Computed values

[Ni(C4H4O5)(H2O)5](aq), octahedral, triplet, ligand bound by 1 carboxyl O, protonated at alcohol O; ligand, in any protonation state: L-malate
functional: B3LYP-D4/C-PCM with no outer waters
bond distance between the nickel centre and the carboxyl O donor atom: 2.038 Å
shortest Ni–OH2 bond length: 2.088 Å
longest Ni–OH2 bond length: 2.108 Å

[Ni(C2H2O2S)(H2O)4](aq), octahedral, triplet, ligand bound by 1 carboxyl O and 1 thiol S; ligand, in any protonation state: thioglycolate
functional: B3LYP-D4/C-PCM with no outer waters
bond distance between the nickel centre and the carboxyl O donor atom: 2.026 Å
bond length from Ni to the ligand's thiol S: 2.356 Å
shortest Ni–OH2 bond length: 2.138 Å
longest Ni–OH2 bond length: 2.155 Å